DFT results

1. Mo3Co3N (space group #227): r2SCAN shear modulus μ 107 GPa, Young's modulus 281 GPa
2. Cu3AsSeS3 (space group #8): r2SCAN bulk modulus 78 GPa
3. germanium ditelluride(11-21) (space group #164): r2SCAN+rVV10 specific surface energy 0.38 J m⁻²
4. ordered HgTe0.8S0.2 (space group #160): r2SCAN net magnetic moment μ 0.00 μB per atom
5. ordered Ga0.75Al0.25P (space group #121), Si_P center: r2SCAN, against HSE06's band edges deepest defect transition level, from the nearer of the VBM and CBM 0.30 eV, dopant acceptor level above the VBM 0.30 eV
6. C40 tantalum disilicide (space group #181), dilute Rh dopant: r2SCAN enthalpy of solution of Rh substituting for Si 0.52 eV, E_sol(Rh_Si) at the solubility limit 2.03 eV, relaxation volume of Rh on the Si site 4.3 Å3, binding energy E_bind of the Rh–vacancy pair (Rh on the Si sublattice) 0.35 eV
7. TlPt2S3 (space group #164), V_S^{0} center: HSE06 net magnetic moment of the vacancy supercell relative to the pristine supercell 0.00 μ_B
8. Ag2ZnSiTeS3 (space group Cm): r2SCAN shear modulus μ 19 GPa, Young's modulus 53 GPa
9. copper(I) tetracyanoborate (space group #215): HSE06 enthalpy of formation 0.24 eV/atom
10. Ca2AuSi3 (space group #69): r2SCAN bulk modulus 76 GPa
11. 4H-zinc sulfide: r2SCAN density ρ 4.13 g/cm³, energy above the lowest-energy combination of other phases -599 meV/atom, atomization energy per atom 3.18 eV/atom [observed: ZnS (zinc blende, F-43m): cohesive energy = 609 kJ/mol; ZnS (α, hexagonal, P63mc): density = 3.98 g/cm³]
12. CeAg2Si2(1 1 0) (space group #139): r2SCAN specific surface energy 1.36 J m⁻²
13. Hg3CdTe4 (space group P-43m): the RPA on formation and cohesion (on r2SCAN's orbitals) RPA energy of formation ΔEf -0.25 eV/atom, atomisation energy per atom within the random phase approximation (RPA) 1.63 eV/atom
14. Bi3B5O12(0 0 1) (space group #62): r2SCAN+rVV10 VBM depth below vacuum 8.29 eV
15. Nd2Ti2O5Se2 (space group #139): r2SCAN density ρ 5.67 g/cm³, energy above the lowest-energy combination of other phases 10 meV/atom
16. Rb2LiFeF6 (space group #225): r2SCAN+U maximum local magnetic moment 4.09 μ_B, magnetization 0.00 T, magnetic energy difference ΔE = E_other − EFM (lowest-energy other order) -1 meV per magnetic atom
17. Sc4Al2N (space group #65): r2SCAN+rVV10 V/N 17.8 Å³ per atom
18. Ta3AlB8 (space group P6/mmm), (0001) surface, slab: large: RPBE ΔE_ads(CO) at the RPBE level -0.45 eV
19. ordered Cd0.75Zn0.25Se (space group #121): r2SCAN+rVV10 density ρ 5.57 g/cm³, energy above the lowest-energy combination of other phases 5 meV/atom, atomization energy per atom 2.81 eV/atom
20. Cu2Mg28AlO28(AsO4) (space group #65), spin-paired calculation: r2SCANh enthalpy of formation -2.74 eV/atom
21. Y3GaN (space group #221): r2SCAN+rVV10 bulk modulus 97 GPa
22. Ba2Ag2Te3 (space group #166): r2SCAN+rVV10 computed bandgap 1.60 eV
23. ZrCuSiAs-type LaZnAsO (space group #129), gap: HSE06, wavelength: 589, thickness: 500: an independent-particle absorption spectrum (r2SCAN, shifted to HSE06's gap) computed absorption onset relative to the band gap 1.20 eV, real part of the complex refractive index at 589 nm 3.28, birefringence (λ = 589 nm) 0.288
24. Cs6Mn3Cl14 (space group #143): r2SCAN+U+rVV10 bulk modulus 10 GPa
25. Pt2Al(0 1 2) (space group #51): r2SCAN specific surface energy 1.76 J m⁻²
26. Cu2MgSiS4 (space group Pmn21), wavelength: 589: HSE06 refractive index n at 589 nm from the HSE06 band structure 2.42, HSE06 birefringence at 589 nm 0.058
27. LiTi4N4(0 0 1) (space group #87): r2SCAN specific surface energy 1.46 J m⁻²
28. SrMoO3 (space group Imma): r2SCAN degree of elongation of the equilibrium particle shape 1.01, Wulff shape flatness 1.01, Wulff area fraction of the main facet family 29 %, average surface energy of the equilibrium crystal shape 1.401 J m⁻², formation energy ΔEf for a 5 nm crystallite -2.499 eV/atom, ECS sphericity 0.96
29. PtTl (space group P63/mmc): r2SCAN shear modulus μ 31 GPa, Young's modulus 85 GPa
30. Pb4TiO6 (space group Cc): r2SCAN V/N 19.0 Å³ per atom
31. Bi24OsTe23Se24 (space group #8): r2SCAN+rVV10 enthalpy of formation -0.23 eV/atom
32. Lu2MgS4 (space group #227): r2SCAN enthalpy of formation -2.15 eV/atom